{"compound": "Fe2ScO2(BO3)", "space_group": "No. 55", "method": "r2SCAN+U", "ΔE_hull [meV/atom]": 0.0, "theoretical density [g/cm3]": 4.34}
{"compound": "RbNaOsF6", "space_group": "P312", "method": "r²SCAN", "magnitude of C_Q(Na) [MHz]": 2.09, "maximum sodium nuclear quadrupole resonance (NQR) frequency [MHz]": 1.04, "electric field gradient (EFG) V_zz at fluorine nuclei [×10²¹ V/m²]": 13.8, "EFG asymmetry parameter η at the F site": 0.42}